DFT (PBEsol) predicts that AlPd (No. 198) has a lattice parameter a of 4.850 Å. In experiments on it, a = 4.867 Å (FeSi type (B20), high-temperature phase).